Within BEEF-vdW, TaSe₂ (tantalum diselenide) (space group R-3m) (at the lattice parameters of TaS₂) is found to have a density of states within about 0.2 eV of the Fermi level of 0.497 states/eV per atom. Within HSE, Ti₂PdNiSi₄ (space group Pm) (under uniaxial strain of -2.4% in the [010] direction) is found to have a density of states within about 0.2 eV of the Fermi level of 0.259 states/eV per atom. Within TM, NbMo₂SiN₂ (space group P4mm) is found to have a density of states within about 0.2 eV of the Fermi level of 0.689 states/eV per atom. Within GGA-PBEsol, Sc₂InP (space group R-3m) is found to have a density of states within about 0.2 eV of the Fermi level of 0.552 states/eV per atom and a mean Fermi velocity of 4.331 10⁵ m/s. alpha-Ta2C (space group P-3m1) (-3% biaxial strain in the (10-10) plane) was studied in SCAN, where its density of states within about 0.2 eV of the Fermi level equals 0.216 states/eV per atom. Within GGA-PBEsol, Sn₂Hg₃Se₂Te₃ (space group C2/m) is found to have a density of states within about 0.2 eV of the Fermi level of 0.308 states/eV per atom. TaPt₅ (space group C2/m) was studied in BLYP, where its density of states within about 0.2 eV of the Fermi level equals 0.718 states/eV per atom. Within GGA-PBEsol, Cs3OsO4 (space group I4/mmm) is found to have a density of states within about 0.2 eV of the Fermi level of 0.659 states/eV per atom, a spin polarisation near the Fermi level of 98.65 % and a largest spin moment on one atom of 0.602 μB. Within GGA-PBEsol, Cu₃Fe₂Co (space group Pm) is found to have a density of states within about 0.2 eV of the Fermi level of 0.809 states/eV per atom, a spin polarisation near the Fermi level of -52.35 % and a largest spin moment on one atom of 2.412 μB. HfVS₄ (space group P-3m1) was studied in MS-B86bl, where its density of states within about 0.2 eV of the Fermi level equals 0.319 states/eV per atom, its spin polarisation near the Fermi level equals 93.25 % and its largest spin moment on one atom equals 1.312 μB. Within v2-sregTM, Ti₄SnC₂Se (space group P-6m2) is found to have a density of states within about 0.2 eV of the Fermi level of 0.447 states/eV per atom. Within GGA-PBEsol, T′-lanthanum cuprate (space group I4/mmm) (shear strain of +2.4% between the [100] and [001] directions) is found to have a density of states within about 0.2 eV of the Fermi level of 0.120 states/eV per atom and an energy relative to the unstrained cell of 1.207 meV/atom. HfMnAu₆ (space group C2/m) (under uniaxial strain of +3.6% in the [010] direction) was studied in optB88-vdW, where its density of states within about 0.2 eV of the Fermi level equals 0.442 states/eV per atom, its spin polarisation near the Fermi level equals -14.52 % and its largest spin moment on one atom equals 3.926 μB. Within vdW-DF3-opt2, 1T-nickel ditelluride (space group P-3m1) is found to have a density of states within about 0.2 eV of the Fermi level of 0.547 states/eV per atom and a mean Fermi velocity of 5.731 10⁵ m/s. Within MS-PBEl, Ru₃As (space group Pm-3n) (at the lattice parameters of Fe₃As) is found to have a density of states within about 0.2 eV of the Fermi level of 1.227 states/eV per atom. Within WC, Pd₅SnP (space group P4/mmm) is found to have a density of states within about 0.2 eV of the Fermi level of 0.448 states/eV per atom.